compound	symmetry	case	theory	remark	result
cubic Cu	#225	surface step with line direction [1-10] on the (110) plane, unreconstructed, one layer high	RPBE on rescaled PBEsol geometries	not checked against measurements; not converged with the slab's thickness or the k-mesh; not resolved from the numerical error	step-step repulsion strength A (energy per length A/w² at step spacing w) 54 meV Å
reaction 2 Ru(Me-amd)2(CO)2(g) + 3 SiH3N(CH3)2(g) → Ru2Si3(s) + 4 CH3NCCH2(g) + 3 CH3NCH2(g) + 4 HCN(g) + 4 CO(g) + 12 H2(g)	-	Me-amd: N,N'-dimethylacetamidinate	CCSD(T) with measured sublimation enthalpies and rev-vdW-DF2's formation energy of the solid	-	reaction enthalpy ΔH at T = 298 K 14.39 eV
bond scission in AlCl3* forming AlCl2* + Cl* on Al-terminated θ-CuAl2(001) after preadsorption of 6.8 I atoms nm⁻²	-	1.46 nm² cell	rev-vdW-DF2	this method missed its lab check on clean surfaces' barriers; the saddle has no imaginary mode on a rigid slab; the surface itself rearranges; the layer rearranges into a higher form than its reference, and a lower one may exist; any barrier to entering the layer is left out	energy of the activated complex relative to the reactant in the gas phase 0.26 eV
polar orthorhombic (Pca21) HfO2 with Y on 6.25% of the cation sites and compensating vacancies on 1.56% of the O sites	-	clamped to the polar phase's (111) plane at -3% biaxial strain, in its own lowest orientation, one quasi-random Hf30Y2O63 cell	GGA-PBEsol	not checked against measurements	computed band gap (counting any defect levels) 4.0 eV
α-cristobalite SiO2(101) with 4.9 single silanols per nm²	-	band of the antisymmetric Si-O stretch of O bonded to two Si (one mode per cell) at the reacting site after the step O-SiMe3* + SiH2Cl2 → O-SiH2Cl* + SiMe3Cl (earlier: SiMe3(NMe2) binds at O-H and loses NMe2 as HNMe2), 1.6 nm² cell	r²SCAN+rVV10	such values missed their lab check in r2SCAN+rVV10; the product may have lower forms	harmonic normal-mode frequency 1168 cm-1; harmonic frequency ω of the deuterated analog (D for H) 1164 cm-1
[TeO(C3H2O4)(OH)4]²⁻(aq)	-	octahedral, singlet, ligand bound by 1 carboxyl O; ligand, in any protonation state: malonate	B3LYP-D4/C-PCM with no outer waters	-	highest ν_harm 3742 cm-1
interstitial O near the interface of amorphous Al2O3 on bixbyite In2O3(001)	-	0.0 Å into the amorphous Al2O3 from interface 2, bonded to 1 Al + 1 In + 1 O at charge +2, bonded to 4 In at charge -2, Fermi level at the VBM of bixbyite In2O3, against O2 molecules	r²SCAN	one site in one model; the defect moves or rebonds away from this site; its depth differs with its charge; not checked against measurements	defect formation energy in charge state -1 3.22 eV; defect formation energy in charge state -2 4.80 eV
unsaturated bond on a Ga atom bonded to three N atoms, close to the interface of SiO2 on GaN(1-100)	-	0.7 Å into the GaN from interface 2, total charge 0, reaction: Ga• + HF → Ga-F + H	r²SCAN+rVV10	one path at one site in one model; an end point may not be fully relaxed; more than one step, with one saddle converged; not checked against measurements	forward activation energy 1.36 eV; backward barrier 0.61 eV
a-Al2O3-coated a-InGaZn4O7	-	O atom (bonded to 1 H at 0.97 Å, 1 Ga at 1.88 Å, 1 Zn at 1.96 Å and 1 In at 2.30 Å; bonded to the added H; 4.2 Å into the amorphous InGaZn4O7 from the interface) at C on O's site with added H (charge +7; 2.8 Å into the amorphous InGaZn4O7 from the interface) in a stack	HSE06 ΔSCF	atoms' shifts narrowly missed their lab check; one small model of the interface; includes a wider rearrangement of the stack; an unsure alignment; atoms move off their sites	O 1s core-level shift relative to the same atom in the defect-free structure 3.27 eV
gas-phase protonolysis TS for TaI5 + (CH3)3CNH2 → Ta((CH3)3CNH)I4 + HI	-	singlet path	ωB97X-D3(BJ)	-	imaginary frequency ν‡ (absolute value) 508 cm-1; Hirshfeld charge of the first reactant fragment -0.02 e
sapphire (Al2O3)	-	C_O-V_O associate, net spin 1 μB at charge -1 and 0 μB at charge -2, in a metastable form at charge -1	HISS + one-dimensional multiphonon theory with HSE06 coupling	such values missed their lab check badly, and real capture can be far faster	direct multiphonon electron capture cross-section at 300 K, charge state -1 3.3e-23 cm²
In-Zn-O in the amorphous phase (In:Zn at. ratio 2:1)	-	O atom (bonded to 4 In; 3.53 Å from the defect) (the higher in coupling of 2 such) at interstitial H (charge +1; as a hydroxyl; nearest metals In at 2.6 Å, In at 2.7 Å, In at 2.8 Å, In at 2.9 Å and In at 3.0 Å)	HSE06 on r²SCAN geometries	such values missed their lab check; a learned potential made the glass	¹⁷O quadrupolar coupling constant C_Q 2.94 MHz
α-Ge	-	Na_Ge, charge -3, Na relaxed off the site, like an interstitial beside a vacancy, no free-carrier scattering, 1e20 defects/cm³	r²SCAN + T-matrix and Boltzmann transport	this method missed its lab check on dopants that give free carriers; rough, as an atom is too loosely held to be harmonic	mode-averaged phonon-defect scattering rate at ν = 0.5 THz 0.25 ns⁻¹; mode-averaged phonon-defect scattering rate at ν = 1 THz 5.4 ns⁻¹; mode-averaged phonon-defect scattering rate at ν = 1.5 THz 70 ns⁻¹; mode-averaged phonon-defect scattering rate at ν = 2 THz 140 ns⁻¹; mode-averaged phonon-defect scattering rate at ν = 3 THz 97 ns⁻¹; mode-averaged phonon-defect scattering rate at ν = 4 THz 82 ns⁻¹
rutile GeO2	#136	As_Ge-As_Ge associate, charge 0, atom: O with 2 As at 1.77 to 2.14 Å and 1 Ge at 1.89 Å, 1.8 Å from the defect	r²SCAN ΔSCF	such values missed their lab check	O 1s XPS chemical shift relative to the defect-free host -0.47 eV; initial-state contribution to the O 1s core-level shift relative to the perfect crystal -0.15 eV; final-state relaxation contribution to the O 1s BE shift from the perfect-lattice value -0.32 eV
Ga-Zn-O in the amorphous phase (Ga:Zn at. ratio 1:1)	-	Ga atom (bonded to 4 O; 3.30 Å from the defect) at an O vacancy (charge +2; the missing O was bonded to 2 Ga and 1 Zn; nearest metals Ga at 1.9 Å, Zn at 2.0 Å, Ga at 2.7 Å, Ga at 3.3 Å and Zn at 3.4 Å)	r²SCAN	such values missed their lab check; a learned potential made the glass	C_Q(⁷¹Ga) 13.6 MHz; η_Q 0.72
MoSi2	I4/mmm	F trapped at a vacancy of Si, F next to 1 Mo and 4 Si	PBEsol on rescaled r²SCAN geometries	not checked against measurements	interstitial F–vacancy binding energy without zero-point correction (positive = attractive) 4.25 eV; vacancy trap binding energy for the fluorine interstitial (attraction positive, r2SCAN ZPVE included) 4.28 eV